DFT results

| formula | symmetry | system | method | remark | energy of formation [eV] |
|---|---|---|---|---|---|
| rhombohedral Mg₂AgO₆I | R3 | V_Ag⁰ center, 40-atom simulation cell, with respect to the elemental phases | GGA-PBEsol | - | 0.55 |
| rhombohedral Sc₄Au₃In | R-3m | V_Au⁰ center (14-fold site), 32-atom simulation cell, with respect to the elemental phases | GGA-PBEsol | - | 2.32 |
| trigonal Sn₄GeS₄Se₆ | P3m1 | V_S⁰ center (site 1 of 4), 45-atom simulation cell, with respect to the elemental phases | r2SCAN+D3(BJ)-ATM | doubtful: the cell, or its vacuum, may be too small for this result | -0.32 |
| Ta5Nb3C4 | Cm | neutral Ta vacancy (site 2 of 5), 36-atom cell, from the pure elements | PET-OMat-S (machine-learned potential) | - | 4.33 |
| HfTiVSe₆ | - | v_Se⁰ center (next to 2 Hf and 1 Ti) in a sheet, 27-atom simulation cell, with respect to the elemental phases | GGA-PBEsol | - | 2.04 |
| Cd3Zn5Te8 | Pmm2 | neutral Zn-on-Te antisite (site 2 of 6), 32-atom cell, from the pure elements | LDA | doubtful: it includes the strain energy of another functional's geometry | 3.14 |
| AgMnO2 | C2/m | neutral O vacancy, 36-atom cell, from the pure elements | r2SCAN+rVV10 | not the ground state | 3.70 |
| tetragonal Au₂CuSnTe₄ | I-42m | Au_Sn⁰ center, 32-atom simulation cell, with respect to the elemental phases | r²SCAN | doubtful: it includes the strain energy of another functional's geometry | 0.72 |
| SrPb3S4 | Cmmm | neutral Sr vacancy, 32-atom cell, from the pure elements | WC | doubtful: it includes the strain energy of another functional's geometry | 6.58 |
| K2FeO6I | Fm-3m | neutral Fe vacancy, 40-atom cell, from the pure elements | rVV10 | not the ground state; doubtful: it includes the strain energy of another functional's geometry | 5.34 |
| CaMgIn | I4/mmm | neutral O interstitial, 30-atom cell, from the pure elements | MACE-MPA-0 (machine-learned potential) | - | -4.60 |
| tetragonal La₂Pt₄AuSn₃ | P-4m2 | V_Pt⁰ center (site 3 of 3), 30-atom simulation cell, with respect to the elemental phases | r²SCAN | doubtful: it includes the strain energy of another functional's geometry | 1.35 |
| trigonal Zr₃Pt₂AuAl₃ | P31m | Au_Zr⁰ center, 54-atom simulation cell, with respect to the elemental phases | HSE | doubtful: it includes the strain energy of another functional's geometry | 1.79 |
| rhombohedral V₂WTa₂C₅ | R3m | v_V⁰ center (site 2 of 2), 40-atom simulation cell, with respect to the elemental phases | HSE | doubtful: it includes the strain energy of another functional's geometry | 4.44 |
| orthorhombic MgZnSnO₄ | Imma | Zn_Mg⁰ center, 28-atom simulation cell, with respect to the elemental phases | LDA | doubtful: it includes the strain energy of another functional's geometry | 2.58 |
| hexagonal Pd₃In | P6₃/mmc | V_Pd⁰ center, 24-site supercell, μ_Pd at the Pd-rich limit | r²SCAN | - | 1.06 |
| tetragonal ScRuNiSi₂ | I-4m2 | V_Ru⁰ center, 25-atom simulation cell, with respect to the elemental phases | r²SCAN | - | 1.71 |
| tetragonal Mg₃BN₃ (magnesium boronitride) | P4/mmm | V_Mg⁰ center (5-fold site), 56-atom simulation cell, with respect to the elemental phases | LDA | doubtful: it includes the strain energy of another functional's geometry | 3.47 |
| tetragonal Hf₂Pd₃Ag | P4mm | Hf_Pd⁰ center (next to 1 Ag, 5 Hf and 4 Pd), 24-atom simulation cell, with respect to the elemental phases | r²SCAN | - | 2.71 |
| rhombohedral Ba₃FeO₄ | R-3c | V_O⁰ center (next to 1 Fe), 32-atom simulation cell, with respect to the elemental phases | HSE | - | 5.48 |
| Zn6S3Se2Te | C222 | neutral S vacancy (site 1 of 2), 24-atom cell, from the pure elements | GGA-PBEsol | - | 3.63 |
| orthorhombic WMoRu₅Co | Amm2 | W_Mo⁰ center, 32-atom simulation cell, with respect to the elemental phases | GGA-PBEsol | - | -0.03 |
| YSc7N8 | Fm-3m | neutral Sc vacancy (site 2 of 2), 32-atom cell, from the pure elements | r2SCAN+SOC | - | 10.66 |
| tetragonal CaPd₂Ag₄ | I4/mmm | V_Ag⁰ center, 28-atom simulation cell, with respect to the elemental phases | MACE-MPA-0 (machine-learned potential) | - | 0.49 |